Simulation summary

## TiMg2O3 (R-3m, No. 166)
r2SCAN results
largest principal value of the r2SCAN BTE lattice thermal conductivity tensor at 300 K: 42.61 W/m-K
increase in κL from natural abundance to isotopically pure at 300 K in r2SCAN: 16.4 %

## Al2MgSiAs4 (I-42m, No. 121), temperature: 300
r2SCAN results
largest principal value of the r2SCAN BTE lattice thermal conductivity tensor at 300 K: 37.19 W/m-K
mean κ_lat at 300 K with no phonon–isotope scattering (r2SCAN phonon BTE): 37.08 W/m-K
Γ_4ph/Γ_total of heat-carrying phonons at 300 K (r2SCAN, BTE): 11.1 %
MFP below which phonons contribute 50% of κ_lat at 300 K (r²SCAN, BTE): 354.6 nm
lattice thermal conductivity along the a axis at 300 K from the Boltzmann transport equation with r2SCAN: 36.62 W/m-K
r2SCAN lattice thermal conductivity κL in the b direction at 300 K from the phonon Boltzmann equation: 36.62 W/m-K

## Al2AgSi2As5 (C2, No. 5), temperature: 300, grain: 50
r2SCAN results
largest principal value of the r2SCAN BTE lattice thermal conductivity tensor at 300 K: 9.42 W/m-K
mean κ_lat at 300 K with no phonon–isotope scattering (r2SCAN phonon BTE): 9.14 W/m-K
Γ_4ph/Γ_total of heat-carrying phonons at 300 K (r2SCAN, BTE): 9.9 %
MFP below which phonons contribute 50% of κ_lat at 300 K (r²SCAN, BTE): 265.4 nm
lattice thermal conductivity along the a axis at 300 K from the Boltzmann transport equation with r2SCAN: 8.93 W/m-K
r2SCAN lattice thermal conductivity κL in the b direction at 300 K from the phonon Boltzmann equation: 9.19 W/m-K

## SrCaSe2 (R-3m), temperature: 300, grain: 20
r2SCAN+rVV10 results
largest principal value of the r2SCAN BTE lattice thermal conductivity tensor at 300 K: 9.98 W/m-K
mean κ_lat at 300 K with no phonon–isotope scattering (r2SCAN phonon BTE): 10.35 W/m-K
Γ_4ph/Γ_total of heat-carrying phonons at 300 K (r2SCAN, BTE): 13.0 %
MFP below which phonons contribute 50% of κ_lat at 300 K (r²SCAN, BTE): 28.8 nm
lattice thermal conductivity along the a axis at 300 K from the Boltzmann transport equation with r2SCAN: 9.59 W/m-K
r2SCAN lattice thermal conductivity κL in the b direction at 300 K from the phonon Boltzmann equation: 9.59 W/m-K

## ZrHfSr2N4 (R-3m, No. 166), temperature: 300
r2SCAN results
largest principal value of the r2SCAN BTE lattice thermal conductivity tensor at 300 K: 5.40 W/m-K
mean κ_lat at 300 K with no phonon–isotope scattering (r2SCAN phonon BTE): 4.89 W/m-K
Γ_4ph/Γ_total of heat-carrying phonons at 300 K (r2SCAN, BTE): 19.8 %
MFP below which phonons contribute 50% of κ_lat at 300 K (r²SCAN, BTE): 6.2 nm
lattice thermal conductivity along the a axis at 300 K from the Boltzmann transport equation with r2SCAN: 5.40 W/m-K
r2SCAN lattice thermal conductivity κL in the b direction at 300 K from the phonon Boltzmann equation: 5.40 W/m-K

## AlZnAsSe (R3m, No. 160), temperature: 300
r2SCAN+rVV10 results
largest principal value of the r2SCAN BTE lattice thermal conductivity tensor at 300 K: 20.44 W/m-K
mean κ_lat at 300 K with no phonon–isotope scattering (r2SCAN phonon BTE): 20.20 W/m-K
Γ_4ph/Γ_total of heat-carrying phonons at 300 K (r2SCAN, BTE): 12.9 %
MFP below which phonons contribute 50% of κ_lat at 300 K (r²SCAN, BTE): 92.6 nm
lattice thermal conductivity along the a axis at 300 K from the Boltzmann transport equation with r2SCAN: 20.44 W/m-K
r2SCAN lattice thermal conductivity κL in the b direction at 300 K from the phonon Boltzmann equation: 20.44 W/m-K

## ZnMg2F6 (Cmmm, No. 65), temperature: 300
r2SCAN results
largest principal value of the r2SCAN BTE lattice thermal conductivity tensor at 300 K: 13.52 W/m-K
mean κ_lat at 300 K with no phonon–isotope scattering (r2SCAN phonon BTE): 9.48 W/m-K
Γ_4ph/Γ_total of heat-carrying phonons at 300 K (r2SCAN, BTE): 9.0 %
MFP below which phonons contribute 50% of κ_lat at 300 K (r²SCAN, BTE): 13.4 nm
lattice thermal conductivity along the a axis at 300 K from the Boltzmann transport equation with r2SCAN: 8.47 W/m-K
r2SCAN lattice thermal conductivity κL in the b direction at 300 K from the phonon Boltzmann equation: 6.09 W/m-K

## TiGe3O8 (Cmmm, No. 65), temperature: 300
r2SCAN results
largest principal value of the r2SCAN BTE lattice thermal conductivity tensor at 300 K: 29.27 W/m-K
mean κ_lat at 300 K with no phonon–isotope scattering (r2SCAN phonon BTE): 24.28 W/m-K
Γ_4ph/Γ_total of heat-carrying phonons at 300 K (r2SCAN, BTE): 3.9 %
MFP below which phonons contribute 50% of κ_lat at 300 K (r²SCAN, BTE): 45.1 nm
lattice thermal conductivity along the a axis at 300 K from the Boltzmann transport equation with r2SCAN: 20.92 W/m-K
r2SCAN lattice thermal conductivity κL in the b direction at 300 K from the phonon Boltzmann equation: 20.70 W/m-K

## GaSCl (P2_13, No. 198), temperature: 300
r2SCAN results
largest principal value of the r2SCAN BTE lattice thermal conductivity tensor at 300 K: 0.43 W/m-K
mean κ_lat at 300 K with no phonon–isotope scattering (r2SCAN phonon BTE): 0.43 W/m-K
Γ_4ph/Γ_total of heat-carrying phonons at 300 K (r2SCAN, BTE): 17.0 %
MFP below which phonons contribute 50% of κ_lat at 300 K (r²SCAN, BTE): 17.0 nm
lattice thermal conductivity along the a axis at 300 K from the Boltzmann transport equation with r2SCAN: 0.43 W/m-K
r2SCAN lattice thermal conductivity κL in the b direction at 300 K from the phonon Boltzmann equation: 0.43 W/m-K

## In2AgCsTe4 (C2/c, No. 15)
r2SCAN results
largest principal value of the r2SCAN BTE lattice thermal conductivity tensor at 300 K: 0.41 W/m-K

## HfSr2O4 (Pbca, No. 61), temperature: 300
r2SCAN results
largest principal value of the r2SCAN BTE lattice thermal conductivity tensor at 300 K: 2.06 W/m-K
mean κ_lat at 300 K with no phonon–isotope scattering (r2SCAN phonon BTE): 1.91 W/m-K
Γ_4ph/Γ_total of heat-carrying phonons at 300 K (r2SCAN, BTE): 17.8 %
MFP below which phonons contribute 50% of κ_lat at 300 K (r²SCAN, BTE): 3.9 nm
lattice thermal conductivity along the a axis at 300 K from the Boltzmann transport equation with r2SCAN: 2.02 W/m-K
r2SCAN lattice thermal conductivity κL in the b direction at 300 K from the phonon Boltzmann equation: 2.06 W/m-K

## BaCu2SiTe4 (Cc), temperature: 300
r2SCAN+rVV10 results
largest principal value of the r2SCAN BTE lattice thermal conductivity tensor at 300 K: 0.91 W/m-K
mean κ_lat at 300 K with no phonon–isotope scattering (r2SCAN phonon BTE): 0.83 W/m-K
Γ_4ph/Γ_total of heat-carrying phonons at 300 K (r2SCAN, BTE): 13.1 %
MFP below which phonons contribute 50% of κ_lat at 300 K (r²SCAN, BTE): 53.2 nm
lattice thermal conductivity along the a axis at 300 K from the Boltzmann transport equation with r2SCAN: 0.65 W/m-K
r2SCAN lattice thermal conductivity κL in the b direction at 300 K from the phonon Boltzmann equation: 0.90 W/m-K

## Cs2ZnSnTe4 (Fddd), temperature: 300
r2SCAN+rVV10 results
largest principal value of the r2SCAN BTE lattice thermal conductivity tensor at 300 K: 0.64 W/m-K
mean κ_lat at 300 K with no phonon–isotope scattering (r2SCAN phonon BTE): 0.40 W/m-K
Γ_4ph/Γ_total of heat-carrying phonons at 300 K (r2SCAN, BTE): 18.0 %
MFP below which phonons contribute 50% of κ_lat at 300 K (r²SCAN, BTE): 5.3 nm
lattice thermal conductivity along the a axis at 300 K from the Boltzmann transport equation with r2SCAN: 0.64 W/m-K
r2SCAN lattice thermal conductivity κL in the b direction at 300 K from the phonon Boltzmann equation: 0.28 W/m-K

## Ga2In2ZnHg3Cs4Te12 (C2/c, No. 15), temperature: 300
r2SCAN results
largest principal value of the r2SCAN BTE lattice thermal conductivity tensor at 300 K: 0.28 W/m-K
mean κ_lat at 300 K with no phonon–isotope scattering (r2SCAN phonon BTE): 0.24 W/m-K
Γ_4ph/Γ_total of heat-carrying phonons at 300 K (r2SCAN, BTE): 26.4 %
MFP below which phonons contribute 50% of κ_lat at 300 K (r²SCAN, BTE): 17.4 nm
lattice thermal conductivity along the a axis at 300 K from the Boltzmann transport equation with r2SCAN: 0.28 W/m-K
r2SCAN lattice thermal conductivity κL in the b direction at 300 K from the phonon Boltzmann equation: 0.26 W/m-K

## BeSiO3 (R-3c), temperature: 300, grain: 20
r2SCAN results
largest principal value of the r2SCAN BTE lattice thermal conductivity tensor at 300 K: 14.74 W/m-K
mean κ_lat at 300 K with no phonon–isotope scattering (r2SCAN phonon BTE): 13.83 W/m-K
Γ_4ph/Γ_total of heat-carrying phonons at 300 K (r2SCAN, BTE): 15.7 %
MFP below which phonons contribute 50% of κ_lat at 300 K (r²SCAN, BTE): 8.0 nm
lattice thermal conductivity along the a axis at 300 K from the Boltzmann transport equation with r2SCAN: 13.31 W/m-K
r2SCAN lattice thermal conductivity κL in the b direction at 300 K from the phonon Boltzmann equation: 13.31 W/m-K

## SnZn16P12 (C2/c, No. 15), temperature: 300
r2SCAN results
largest principal value of the r2SCAN BTE lattice thermal conductivity tensor at 300 K: 1.06 W/m-K
mean κ_lat at 300 K with no phonon–isotope scattering (r2SCAN phonon BTE): 0.91 W/m-K
Γ_4ph/Γ_total of heat-carrying phonons at 300 K (r2SCAN, BTE): 32.6 %
MFP below which phonons contribute 50% of κ_lat at 300 K (r²SCAN, BTE): 5.2 nm
lattice thermal conductivity along the a axis at 300 K from the Boltzmann transport equation with r2SCAN: 0.98 W/m-K
r2SCAN lattice thermal conductivity κL in the b direction at 300 K from the phonon Boltzmann equation: 1.06 W/m-K

## NiSi3P4 (I-42m, No. 121)
r2SCAN results
largest principal value of the r2SCAN BTE lattice thermal conductivity tensor at 300 K: 48.62 W/m-K

## InK5Se4 (P2_1/c, No. 14)
r2SCAN+rVV10 results
largest principal value of the r2SCAN BTE lattice thermal conductivity tensor at 300 K: 0.45 W/m-K

## SnZn3K2P4 (Cm, No. 8)
r2SCAN results
largest principal value of the r2SCAN BTE lattice thermal conductivity tensor at 300 K: 3.10 W/m-K

## Sc2ZrO5 (Cmcm), temperature: 300
r2SCAN results
largest principal value of the r2SCAN BTE lattice thermal conductivity tensor at 300 K: 14.46 W/m-K
mean κ_lat at 300 K with no phonon–isotope scattering (r2SCAN phonon BTE): 12.86 W/m-K
Γ_4ph/Γ_total of heat-carrying phonons at 300 K (r2SCAN, BTE): 6.6 %
MFP below which phonons contribute 50% of κ_lat at 300 K (r²SCAN, BTE): 64.8 nm
lattice thermal conductivity along the a axis at 300 K from the Boltzmann transport equation with r2SCAN: 13.62 W/m-K
r2SCAN lattice thermal conductivity κL in the b direction at 300 K from the phonon Boltzmann equation: 10.27 W/m-K

## B1 aluminum nitride, temperature: 300, grain: 20
r2SCAN results
largest principal value of the r2SCAN BTE lattice thermal conductivity tensor at 300 K: 75.30 W/m-K
mean κ_lat at 300 K with no phonon–isotope scattering (r2SCAN phonon BTE): 75.34 W/m-K
Γ_4ph/Γ_total of heat-carrying phonons at 300 K (r2SCAN, BTE): 5.6 %
MFP below which phonons contribute 50% of κ_lat at 300 K (r²SCAN, BTE): 66.4 nm
lattice thermal conductivity along the a axis at 300 K from the Boltzmann transport equation with r2SCAN: 75.30 W/m-K
r2SCAN lattice thermal conductivity κL in the b direction at 300 K from the phonon Boltzmann equation: 75.30 W/m-K
lab value: AlN (P63mc): thermal conductivity 260 W/(m K) (ceramic, >99.8% purity)

## BeZnTe2 (I-42d, No. 122), temperature: 300
r2SCAN results
largest principal value of the r2SCAN BTE lattice thermal conductivity tensor at 300 K: 16.31 W/m-K
mean κ_lat at 300 K with no phonon–isotope scattering (r2SCAN phonon BTE): 16.92 W/m-K
Γ_4ph/Γ_total of heat-carrying phonons at 300 K (r2SCAN, BTE): 9.1 %
MFP below which phonons contribute 50% of κ_lat at 300 K (r²SCAN, BTE): 184.2 nm
lattice thermal conductivity along the a axis at 300 K from the Boltzmann transport equation with r2SCAN: 16.31 W/m-K
r2SCAN lattice thermal conductivity κL in the b direction at 300 K from the phonon Boltzmann equation: 16.31 W/m-K

## ordered Mg0.5Zn0.5S (P-4m2, No. 115), temperature: 300
r2SCAN results
largest principal value of the r2SCAN BTE lattice thermal conductivity tensor at 300 K: 18.80 W/m-K
mean κ_lat at 300 K with no phonon–isotope scattering (r2SCAN phonon BTE): 18.48 W/m-K
Γ_4ph/Γ_total of heat-carrying phonons at 300 K (r2SCAN, BTE): 9.5 %
MFP below which phonons contribute 50% of κ_lat at 300 K (r²SCAN, BTE): 95.6 nm
lattice thermal conductivity along the a axis at 300 K from the Boltzmann transport equation with r2SCAN: 18.80 W/m-K
r2SCAN lattice thermal conductivity κL in the b direction at 300 K from the phonon Boltzmann equation: 18.80 W/m-K

## ZrCa6O8 (Fm-3m, No. 225)
r2SCAN results
largest principal value of the r2SCAN BTE lattice thermal conductivity tensor at 300 K: 7.47 W/m-K